Formula & Space group & System & Functional & Remark & Result \\
\hline
vapor-phase ligand metathesis of Co(CH$_{2}$CHCH$_{2}$)(CO)$_{3}$ with BCl$_{3}$ giving CoCl(CO)$_{3}$ and BCl$_{2}$CH$_{2}$CHCH$_{2}$ & - & - & r2SCAN-D4//ωB97X-D3(BJ) & not checked against measurements & enthalpy change of the reaction at 298 K 58.4 kJ/mol \\
β-Ga2O3 & C2/m & Ge on Ga's site next to Zn on Ga's site, in its lowest form at each charge & DD-r2SCAN & the supercell may bias an open shell's anisotropy; not checked against measurements & change in formation energy per unit tensile biaxial strain in the (001) plane for charge state +1 with the Fermi level at the valence band maximum -71 meV/%; strain derivative of the defect formation energy under uniaxial tension along [100], charge state +1, Fermi level at the VBM -40 meV/% \\
uncovered (0001) face of ruthenium & - & band of the skeletal bend at C bonded to two C and four Ru (mixed with the antisymmetric Ru-C stretch of C bonded to two C and four Ru; antisymmetric Ru-C stretch of CH bonded to two C and two Ru; one mode per cell) at the reacting site after the step RuCp2 → C10H9Ru* + H* (RuCp2 dissociates at a C-H bond of a ring), 1.0 nm² surface cell & rev-vdW-DF2 & not checked against measurements; the product may have lower forms & per-cell infrared absorption intensity for light polarized normal to the surface 3.0 km/mol \\
short-circuited Ru(0001)/ZrO$_{2}$(111)/Ru(0001) capacitor with a polar Pca2_1 film & - & 6 cation planes thick, hcp Ru strained to fit the film, abrupt single-domain model, polarization counted from cubic fluorite, with 1/2 H added for each outermost cation at its top interface, polarized away from the top interface & r2SCAN+rVV10 & not checked against measurements; includes any change in the interface's reconstruction & uncorrected ΔE$_{H}$ vs. stoichiometric interface and H$_{2}$ (0 K) -0.33 eV per H added \\
initially bare TiN(100), then modified (N replaced by 2 O: 1.4 per nm²) & - & recoil ejection of TiO2 from the surface, kick along the outward normal to the group TiO2 as a whole with ligands that it shared with its neighbours, which has 4 Ti-N and 4 O-Ti bonds to the surface and whose Ti lies 1.65 Å below the highest atom, 0.71 nm² cell at 0 K & RPBE on r2SCAN geometries & not checked against measurements & frozen-geometry removal energy E$_{rem}$ of neutral TiO$_{2}$ 9.76 eV \\
the reaction 3 MoO2Br2(g) + 8 CH3OH(g) → Mo(s) + 2 MoOBr3(g) + 8 HCHO(g) + 4 H2(g) + 4 H2O(g) & - & - & ωB97M-V with measured sublimation enthalpies & this method missed its lab check & ΔH$_{r}$ at 298 K 6.12 eV \\
O-covered (5.1 per nm²) rearranged C54-TiSi$_{2}$(001), starting from the bare surface & - & 1.57 nm² supercell & r2SCAN+rVV10 & a rebuilt layer, which a real surface needn't reach & Q$_{Bader}$ (mean, before modification) of surface Si that ends up bonded to 1 added O -0.61 e; Q$_{Bader}$ (mean, after modification) of surface Si bonded to 1 added O 0.24 e; mean length of the intact back bonds to Si, Ti before the modification (surface Si bonded to 1 O of the added atoms) 2.544 Å; mean length of the intact back bonds to Si, Ti after the modification (surface Si bonded to 1 O of the added atoms) 2.576 Å \\
SiH$_{4}$ on nickel-terminated δ-Ni$_{2}$Si(100) (axes b < a < c) with a pre-existing silicon coverage of 13.4 atoms per nm² & - & supercell area of 1.05 nm² & rev-vdW-DF2 & this method missed its lab check on clean surfaces & ΔE$_{ads}$ (negative for stable adsorption) -0.29 eV \\